BiFeSbO₆ in P3̄, no. 147 by r²SCAN+U → average Bader volume of Bi 15.6 Å³, average Bader volume of Fe 7.5 Å³, average Bader volume of Sb 9.0 Å³, average Bader volume of O 13.4 Å³
La6Si7Br3 in Pmmn by r2SCAN → average Bader volume of La 23.3 Å³, average Bader volume of Si 24.9 Å³, average Bader volume of Br 35.4 Å³
La6RuIrPt2 in R3 by r2SCAN → average Bader volume of La 27.8 Å³, average Bader volume of Ru 33.6 Å³, average Bader volume of Ir 35.4 Å³, average Bader volume of Pt 35.8 Å³
MgAt2O6 in P21 by r2SCAN → average Bader volume of Mg 4.7 Å³, average Bader volume of At 16.1 Å³, average Bader volume of O 15.0 Å³
ZnScInTe3 in Pnma by r²SCAN+rVV10 → average Bader volume of Zn 15.4 Å³, average Bader volume of Sc 11.9 Å³, average Bader volume of In 29.0 Å³, average Bader volume of Te 40.4 Å³
YPd₂Al₅ in Immm, no. 71 by r2SCAN → average Bader volume of Y 16.8 Å³, average Bader volume of Pd 33.3 Å³, average Bader volume of Al 11.7 Å³
Fr₂RaP₂O₆ in R3̄m, no. 166 by r2SCAN → average Bader volume of Fr 38.4 Å³, average Bader volume of Ra 28.5 Å³, average Bader volume of P 5.5 Å³, average Bader volume of O 17.9 Å³
La5PtSe4 in I4/mmm by r²SCAN+rVV10 → average Bader volume of La 23.1 Å³, average Bader volume of Pt 35.0 Å³, average Bader volume of Se 32.5 Å³
Mg₄AuGa in P4/mmm, no. 123 by r2SCAN → average Bader volume of Mg 8.1 Å³, average Bader volume of Au 50.5 Å³, average Bader volume of Ga 49.1 Å³
Ni₈As in I4/mmm, no. 139 by r2SCAN → average Bader volume of Ni 10.5 Å³, average Bader volume of As 13.6 Å³
Rb₃LiCd₂H₈ in P3̄m1, no. 164 by r2SCAN → average Bader volume of Rb 28.2 Å³, average Bader volume of Li 4.3 Å³, average Bader volume of Cd 24.3 Å³, average Bader volume of H 13.8 Å³
BaZn₂Sn₂O₇ in I4/mmm, no. 139 by r2SCAN → average Bader volume of Ba 22.1 Å³, average Bader volume of Zn 8.8 Å³, average Bader volume of Sn 9.5 Å³, average Bader volume of O 12.9 Å³
CuSnP₂ in I4̄2d, no. 122 by r2SCAN → average Bader volume of Cu 14.3 Å³, average Bader volume of Sn 21.9 Å³, average Bader volume of P 24.0 Å³
Mg₃Rh₃CuGa₂ in P6̄2m, no. 189 by r2SCAN → average Bader volume of Mg 5.3 Å³, average Bader volume of Rh 22.1 Å³, average Bader volume of Cu 18.7 Å³, average Bader volume of Ga 14.9 Å³
Pd₇O₈ in Pm3̄, no. 200 by r2SCAN → average Bader volume of Pd 14.0 Å³, average Bader volume of O 10.4 Å³
NaPtF₆ in R3̄, no. 148 by r2SCAN → average Bader volume of Na 8.3 Å³, average Bader volume of Pt 11.2 Å³, average Bader volume of F 15.7 Å³